First-principles data

Within r2SCAN+D4, the (11-20) facet of ordered Ga0.75Al0.25P0.25As0.75 [P3m1, #156] (7.9 Å thick film) is found to have an E_vac − E_VBM of 5.6 eV.
The point defect Cd_{Mg} in As1 Bi1 Li2 Mg2 [P-4m2, #115] (site fraction 1/8) was studied in PBEsol, where its calculated width of the largest electronic gap close to EF equals 0.356 eV and its calculated E_gap (HOMO-LUMO) equals 0.356 eV.
Within LDA, the neutral point defect V_{N} (next to 1 Al and 3 In) in Al1 Ga1 In4 N6 [P3, #143] (36-atom supercell, elemental reference states) (remark: doubtful: it includes the strain energy of another functional's geometry) is found to have a ΔEf of 2.5 eV.
Within optPBE-vdW, ordered Sn0.375Ge0.625 [P-4m2, #115] is found to have a DOS within ~0.4 eV of EF of 0.089 states/eV per atom.